Calculated properties

r2SCAN meta-GGA gives La3Ag2Sn4 (C2/m, No. 12) a distance between the nearest silver and tin atoms of 2.69 angstrom and a distance between the nearest lanthanum and tin atoms of 3.37 angstrom.